crystal, symmetry, system, theory, result, experiment
Th(SO4)2, "I4/m, #87", -, r2SCAN+rVV10, crystallographic density Dx 4.24 g/cm^3; energy relative to competing phases 24 meV per atom; atomization energy per atom 5.48 eV per atom, Th(SO4)2 (phase not stated): density = 4.225 g/cm³ (290 K)
Na5Ge4Cl, "P-42m, #111", -, PBE, crystallographic density Dx 2.59 g/cm^3; energy relative to competing phases 143 meV per atom; atomization energy per atom 2.53 eV per atom; density of states at the Fermi level 0.08 per eV per atom, -
Hf3BiN (hafnium bismuth nitride), "Cmcm, #63", no spin, r2SCAN, crystallographic density Dx 13.44 g/cm^3; atomization energy per atom 6.06 eV per atom; density of states at the Fermi level 0.574 per eV per atom, -
Ag2FeO3, C2/m, -, r2SCAN+U, crystallographic density Dx 6.78 g/cm^3; energy relative to competing phases 40 meV per atom, -